HSE06 run on Na2CdZn3AlGaO8 [P1] finished: calculated VBM–CBM gap = 3.50 eV
r2SCAN run on tetragonal Zr2Nb2CN3 [P4mm] finished: ΔHf = -1.42 eV/atom
PBEsol run on tetragonal Zn4As2IBr [I-4] finished: bulk modulus B0 = 42 GPa
r2SCAN run on AlB2-type calcium disilicide finished: ΔHf = -0.34 eV/atom; vs measured: CaSi2 (C12, R-3m): formation enthalpy = -151 kJ/mol (298 K)
PET-OMat-S (machine-learned potential) run on tetragonal ordered BeS0.5Te0.5 [I-42d], biaxial ε∥ = +2.4%, (001) plane finished: volume = 18.7 A^3/atom
DD-r²SCANH run on Ba3Bi2Se6 [R-3m] finished: calculated Eg (direct) = 1.192 eV
PBEsol run on trigonal Co-Pd-Ag-In compound CoPdAg2In [P3m1], biaxial ε∥ = +2.4%, (0001) plane finished: min. optical phonon freq. at Γ (imag. as negative) = 82.42 cm⁻¹
rSCAN run on cubic Ti-Au-Al compound TiAuAl [F-43m] finished: effective mass of electrons = 0.72 mₑ
r2SCAN run on hexagonal LiICl2 [P6_3/mmc] finished: volume = 27.4 A^3/atom
PBEsol run on hexagonal YTeH [P-6m2], uniaxial strain ∥ [0001]: -3.6%, transverse dimensions constant finished: E_strained − E_unstrained = 12.77 meV per atom, uniaxial stress (+ tensile, − compressive) = -6.139 GPa
PBEsol run on rhombohedral zinc hafnium arsenide ZnHfAs2 [R-3m] finished: min. optical phonon freq. at Γ (imag. as negative) = 67.60 cm⁻¹
B3LYP run on MgTiIrGa [F-43m], on the lattice of MgTiIrAl finished: calculated Eg (direct) = 2.116 eV
HSE06 run on TeSeO4 [Ima2] finished: calculated VBM–CBM gap = 4.31 eV
optB88-vdW run on tetragonal Ni-Pt-Al compound NiPtAl2 [P4/mmm], same cell size and shape as RuPtAl2 finished: min. optical phonon freq. at Γ (imag. as negative) = 76.64 cm⁻¹
PET-OMat-S (machine-learned potential) run on Pb4Cd2SeTe5 [P3m1] finished: volume = 32.2 A^3/atom
HSE06 run on tetragonal Sr-Mg-Ti-Pt compound SrMgTiPt2 [I-4m2] finished: bulk modulus B0 = 92 GPa